Calculated properties

[DFT (PBEsol)] Sn3Ag2CdSc3 (Amm2, No. 38): atomic volume = 21.2 Å3/atom
[DFT (PBEsol)] calcite-type GaBO3 (R-3c, No. 167), neutral vacant oxygen site (Va_O), cell size N_atoms = 40: mean outward relaxation of the nearest neighbours around the defect = -0.107 angstrom, maximum host-atom displacement = 0.424 angstrom
[HSE06@PBE] GeAsSe, neutral antisite selenium on the germanium sublattice (Se_Ge) (site 1 of 2) in a sheet, cell size N_atoms = 24: calculated largest spacing between adjacent energy levels near the Fermi level = 1.506 eV, calculated gap between the highest occupied and lowest unoccupied levels = 1.506 eV
[PBE+D3(BJ)] ordered In0.25Ga0.375Al0.375N (Pm, No. 6): calculated largest spacing between adjacent energy levels near the Fermi level = 1.251 eV, calculated gap between the highest occupied and lowest unoccupied levels = 1.251 eV
[DFT (PBEsol)] CuCoTi2 (P2_1/m, No. 11), (010) face, 9.0 Å thin film (remark: doubtful: it includes the strain energy of another functional's geometry): E_surf = 2.52 J/m^2
[PBE+D4] CuAlTe2 (I-42d), (110) surface, 8.5 Å film: ionization energy = 4.98 eV
[r²SCAN+rVV10] ordered BiSbSe1.5Te1.5 (Cm, No. 8): calculated largest spacing between adjacent energy levels near the Fermi level = 0.377 eV, calculated gap between the highest occupied and lowest unoccupied levels = 0.377 eV
[DFT (PBE)] NiRu2 (P-3m1, No. 164), (11-20) face, 6.6 Å thin film (remark: doubtful: it includes the strain energy of another functional's geometry): E_surf = 2.49 J/m^2